[r²SCAN on HSE06 geometries] wurtzite AlN, Y substitutional on Al paired with a Ti substitutional on Al, q = 0, S = 1/2, approximate Cs symmetry: net unpaired spin on all aluminum atoms combined = 0.06 electrons, net unpaired spin on all nitrogen atoms combined = 0.12 electrons, net unpaired spin on all titanium atoms combined = 0.79 electrons, net unpaired spin on all yttrium atoms combined = 0.04 electrons